Computed values

According to PET-MAD-S 1.6 (machine-learned potential), Ag₆HgGa (space group P4/mmm) (remark: without LO-TO splitting) has an ω_max(Γ) of 153 1/cm. At the SevenNet-0 (machine-learned potential) level, Cd7BeS6Se2 (space group P3m1) (remark: without LO-TO splitting) shows an ω_max(Γ) of 533 1/cm. According to EAM (force field), Ta₃MoCo₃Al (space group P6̄m2) (remark: doubtful: it relaxed to a cell whose proportions differ from the given one's by over 8%; without LO-TO splitting) has an ω_max(Γ) of 309 1/cm. According to GGA-PBEsol, LaMnNP (space group P4/nmm) (remark: without LO-TO splitting) has an ω_max(Γ) of 725 1/cm. At the GGA-PBEsol level, Ti₄VAl₃ (space group I4/mmm) (remark: without LO-TO splitting) shows an ω_max(Γ) of 358 1/cm. At the SOGGA level, In4AlP2Sb3 (space group Imm2) (remark: without LO-TO splitting) shows an ω_max(Γ) of 341 1/cm. According to PET-OMAD-S (machine-learned potential), Y₃Ga₂PbGe (space group Cm) (remark: without LO-TO splitting) has an ω_max(Γ) of 262 1/cm. According to HSE, CoAu3Sn4 (space group P-3m1) (remark: without LO-TO splitting) has an ω_max(Γ) of 237 1/cm. At the HSE06+D3 level, C₂H₃P (space group Cmc2₁) (under 4.5 GPa) (remark: without LO-TO splitting) shows an ω_max(Γ) of 3082 1/cm. At the DFT-LDA level, KIn₆ (space group Pm3̄m) (remark: without LO-TO splitting) shows an ω_max(Γ) of 250 1/cm. According to PET-OMat-S (machine-learned potential), RhCu6Pt (space group P-6m2) (remark: without LO-TO splitting) has an ω_max(Γ) of 240 1/cm. At the r²SCAN level, Al3N2As (space group I-4m2) (-1.5% biaxial strain in the (001) plane) (remark: without LO-TO splitting) shows an ω_max(Γ) of 635 1/cm. According to GGA-PBEsol, AlRuNi₂C (space group P4/mmm) (remark: without LO-TO splitting) has an ω_max(Γ) of 643 1/cm. At the rVV10 level, PdSnBi (space group R3̄m) (remark: without LO-TO splitting) shows an ω_max(Γ) of 134 1/cm. According to BEEF-vdW, Pb₆SiGeO₂ (space group P4/mmm) (remark: without LO-TO splitting) has an ω_max(Γ) of 330 1/cm. At the rVV10 level, C₈H₂₀AsLiO₄ (space group C2/c) (remark: without LO-TO splitting) shows an ω_max(Γ) of 3055 1/cm. At the MACE-MPA-0 (machine-learned potential) level, Zn₃SnSeTe₃ (space group R3m) (remark: without LO-TO splitting) shows an ω_max(Γ) of 138 1/cm. At the GGA-PBEsol level, InSbSe₂ (space group P4/mmm) (remark: without LO-TO splitting) shows an ω_max(Γ) of 132 1/cm. At the PET-OMAD-S (machine-learned potential) level, Cu₂Ag₃Sn (space group Cmmm) (remark: doubtful: it relaxed to a cell whose proportions differ from the given one's by over 8%; without LO-TO splitting) shows an ω_max(Γ) of 180 1/cm. At the GGA-PBEsol level, HfZrW₂C₄ (space group P2/m) (remark: without LO-TO splitting) shows an ω_max(Γ) of 694 1/cm. According to GFN1-xTB (tight binding), InGa₂BAs₄ (space group R3m) (remark: without LO-TO splitting) has an ω_max(Γ) of 594 1/cm. According to PET-OMat-S (machine-learned potential), WCrFe (space group Imma) (remark: without LO-TO splitting) has an ω_max(Γ) of 355 1/cm. According to PET-OMat-S (machine-learned potential), Ta₃Ru₄Ti (space group I4/mmm) (remark: without LO-TO splitting) has an ω_max(Γ) of 251 1/cm. According to PET-MAD-S 1.6 (machine-learned potential), Pb₂Zn₂SeTe₃ (space group Pmm2) (remark: without LO-TO splitting) has an ω_max(Γ) of 148 1/cm. At the MACE-MPA-0 (machine-learned potential) level, MgIn₂SnO₆ (space group P6̄m2) (remark: without LO-TO splitting) shows an ω_max(Γ) of 618 1/cm. According to SevenNet-l3i5 (machine-learned potential), CrCo₂PtN (space group P4/mmm) (remark: without LO-TO splitting) has an ω_max(Γ) of 688 1/cm. According to MACE-MPA-0 (machine-learned potential), BeZnTe₂ (space group I4̄2d) (remark: without LO-TO splitting) has an ω_max(Γ) of 478 1/cm. According to PET-OMat-S (machine-learned potential), Cd2Ge3 (space group C2/m) (remark: without LO-TO splitting) has an ω_max(Γ) of 184 1/cm. At the PET-OMat-S (machine-learned potential) level, SrCu₃ (space group R3̄m) (remark: without LO-TO splitting) shows an ω_max(Γ) of 222 1/cm. According to rVV10, CH₆BF₄N₃ (space group R3m) (under 1 GPa) (remark: without LO-TO splitting) has an ω_max(Γ) of 3517 1/cm. At the PET-OMAD-S (machine-learned potential) level, TlCaSbBr6 (space group P312) (remark: without LO-TO splitting) shows an ω_max(Γ) of 202 1/cm. At the PET-OMAD-S (machine-learned potential) level, Mg₅S₂SeTe₂ (space group Cm) (remark: without LO-TO splitting) shows an ω_max(Γ) of 338 1/cm.